Calculated properties

r2SCAN+rVV10 predicts that amorphous Hf79Mg16La5 oxide (remark: a learned potential made the glass) has a Cahill-Pohl minimum thermal conductivity at 300 K of 0.92 W m-1 K-1, a Cahill minimum lattice thermal conductivity κ_min at high temperature of 1.0 W m-1 K-1, a compressional wave velocity of 4.83 km s⁻¹ and a transverse sound velocity of 2.51 km s⁻¹.